Computed values

At the DFT-LDA level, the Pb_Ga defect (site 4 of 8) in monoclinic Ga2AsSb (Cm) (1/24 substitution) (remark: doubtful: it includes the strain energy of another functional's geometry) shows a substitution energy E_sub of 1.23 eV.